At the rev-vdW-DF2 level, a (100)-oriented LaPtGa$_3$ surface (I4mm) (8.7 Å thick layer) shows a workfunction of 4.09 eV. At the PBEsol level, the (010) surface of Au3In2Bi (Cmcm) (7.7 Å film) shows a workfunction of 4.10 eV. At the r2SCAN+D3(BJ)-ATM level, a 2D sheet of AgBrCl (remark: doubtful) shows a workfunction of 6.50 eV. At the LDA level, a (11-20)-oriented HfTiNi$_2$ surface (R-3m) (8.3 Å thick layer) shows a workfunction of 4.13 eV. According to r2SCAN+D3(BJ)-ATM, the (100) surface of ScPdCu (Cmcm) (6.4 Å film) has a workfunction of 4.11 eV. According to PBEsol, a (100)-oriented Pt$_8$Sn surface (I4/mmm) (8.4 Å thick layer) has a workfunction of 5.33 eV. According to PBEsol, a film with its surfaces parallel to the (001) planes of MnAsSe (thickness ≈ 8 Å, indices referred to the ordered cell) has a workfunction of 4.87 eV. At the r2SCAN+rVV10+SOC level, a (100)-oriented Pd$_7$Au$_5$ surface (C2/m) (19.2 Å thick layer) shows a workfunction of 5.31 eV. According to r²SCAN, a (110)-oriented MoCoGa surface (F-43m) (5.9 Å thick layer) has a workfunction of 4.44 eV. At the PBEsol level, a (110)-oriented MnCo$_2$Ga$_3$ surface (P4/mmm) (7.8 Å thick layer) shows a workfunction of 4.80 eV. At the vdW-DF3-opt1 level, a (11-20)-oriented Y$_4$C$_2$Te surface (R-3m) (9.2 Å thick layer) shows a workfunction of 3.40 eV. According to PBEsol, a (010)-oriented Sc$_3$Rh surface (Pnma) (4.2 Å thick layer) has a workfunction of 2.84 eV.